Calculated properties

[r²SCAN] Ba2SrSeO6 [Fm-3m]: 1D u_rms(Ba) at 298 K = 0.087 Å, 1D u_rms(Sr) at 298 K = 0.067 Å, 1D u_rms(Se) at 298 K = 0.057 Å, 1D u_rms(O) at 298 K = 0.102 Å
[r²SCAN] ordered Ga0.2Al0.8P [Imm2]: 1D u_rms(Ga) at 298 K = 0.084 Å, 1D u_rms(Al) at 298 K = 0.084 Å, 1D u_rms(P) at 298 K = 0.079 Å